Simulation summary

## splitting of the germanium model compound Ge(GeH3)3-GeH3 at the Ge-Ge bond by the HF2⁻ anion in water, microsolvated by 3 additional H2O, c(etchant) = 1 mol/L, direct path without an adduct
B3LYP-D4/C-PCM results
remark: this method missed its lab check; ωB97M-V's barriers for Ge and SiGe are far above those from measured etch rates
Gibbs energy rise at 25 °C (between the two points that set ωB97M-V's barrier): 177.3 kJ/mol

## aqueous Si(CH2SiH3)(OH)2-CH2SiH3 + H3O⁺ acid hydrolysis reaction (Si–C cleavage, cluster model of SiC or SiCO), microsolvated by 3 additional H2O, c(etchant) = 1 mol/L, direct path without an adduct
B3LYP-D4/C-PCM results
remark: this method missed its lab check; a lower path may exist; probably too high, as the hydronium must stay beside the bond
Gibbs energy rise at 25 °C (between the two points that set ωB97M-V's barrier): 154.5 kJ/mol

## Si(NH2)2(OH)-NHSiH3 + NH4⁺/HF2⁻ reaction in water (Si–N cleavage, silicon nitride cluster model), 1 M pre-complexed etchant, +3 explicit H2O, associative route
B3LYP-D4/C-PCM results
remark: this method missed its lab check; probably overstates the barrier, as another protonated group would leave first; ωB97M-V's Si-N barriers are far below those from measured etch rates
Gibbs energy rise at 25 °C (between the two points that set ωB97M-V's barrier): 34.9 kJ/mol

## attack of OH⁻, accompanied by N(CH3)4⁺, that cleaves the Si–O bond of SiF3-OSiH3 (a molecular model of SiO2) in water, 1 M pre-complexed etchant, +3 explicit H2O, associative route
B3LYP-D4/C-PCM results
remark: this method missed its lab check
Gibbs energy rise at 25 °C (between the two points that set ωB97M-V's barrier): 69.5 kJ/mol

## the aqueous cleavage of the Si-H bond of Si(GeH3)(OH)2-H (a cluster model of SiGe) by F⁻, 3 further explicit waters, etchant at 1 mol/L, associative path
B3LYP-D4/C-PCM results
remark: this method missed its lab check
Gibbs energy rise at 25 °C (between the two points that set ωB97M-V's barrier): 82.2 kJ/mol

## H3O⁺-promoted hydrolysis of the Si–N bond of the Si3N4 model cluster Si(OH)3-NH2 in water, 3 added explicit waters, c(etchant) = 1 mol/L, along the associative path
B3LYP-D4/C-PCM results
remark: this method missed its lab check; ωB97M-V's Si-N barriers are far below those from measured etch rates
Gibbs energy rise at 25 °C (between the two points that set ωB97M-V's barrier): 20.5 kJ/mol

## rupture of the Si–Ge bond of SiH2(GeH3)-GeH3 (a molecular model of SiGe) by F⁻-assisted water attack in aqueous medium, microsolvated by 3 additional H2O, c(etchant) = 1 mol/L, direct path without an adduct
B3LYP-D4/C-PCM results
remark: this method missed its lab check; ωB97M-V's barriers for Ge and SiGe are far above those from measured etch rates
Gibbs energy rise at 25 °C (between the two points that set ωB97M-V's barrier): 88.6 kJ/mol

## the aqueous cleavage of the Si-H bond of Si(SiH3)3-H (a cluster model of silicon) by F⁻ with NH4⁺, 3 further explicit waters, etchant at 1 mol/L, its parts already together, associative path
B3LYP-D4/C-PCM results
remark: this method missed its lab check
Gibbs energy rise at 25 °C (between the two points that set ωB97M-V's barrier): 113.1 kJ/mol